Crystal & Space group & Method & Computed band gap of the nonpolar reference structure [eV] \\
\hline
CdZnSe2 & P3m1 & r²SCAN+rVV10 & 0.38 \\